ωB97X run on GdTlS2 in R-3m finished: magnetic moment per atom = 1.75 μ_B/atom
optB88-vdW run on tetragonal InPt2Lu2 in P4/mbm (remark: doubtful) finished: density of states within about 0.2 eV of the Fermi energy = 0.488 states/eV per atom
HSE06+D3(BJ) run on monoclinic ordered Ti0.75Zr0.25S0.75Se1.25 in Cm (remark: doubtful) finished: calculated Eg^dir = 0.444 eV
HSE06+D3 run on trigonal SnHf2SSe5 in P3m1, +2% biaxial strain in the (0001) plane finished: atomic volume = 26.3 Å3/atom